VZrHf2N4 (P4mm)
functional: DFT-PBEsol
remark: not the ground state; doubtful
largest spin moment on one atom: 0.915 μB

GaNiAu2 (P4/mmm), using the Ir2NiGa cell parameters
functional: OFR2
density of states within about 0.2 eV of the Fermi level: 0.363 states/eV per atom
mean Fermi velocity: 5.834 10⁵ m/s
largest spin moment on one atom: 0.000 μB

Sr2Ca4TeSe4S (C2)
functional: DFT-r2SCAN
mean distance from Se to its 6 nearest neighbours: 3.040 Å
mean distance from S to its 6 nearest neighbours: 2.973 Å

Mo5V3 (Im-3m)
functional: optB88-vdW
density of states within about 0.2 eV of the Fermi level: 0.553 states/eV per atom

ordered AgScS0.5Se1.5 (C2)
functional: SG4
energy of formation: -0.92 eV/atom

ordered Cs2PtSTe0.5Se0.5 (Cm)
functional: DFT-PBEsol
volume: 31.0 Å³/atom

Ru2LaGe2 (I4/mmm)
functional: r2SCAN+SOC
volume: 18.8 Å³/atom

SbInSe3 (R3c)
functional: MACE-MPA-0 (machine-learned potential)
energy of formation: -0.32 eV/atom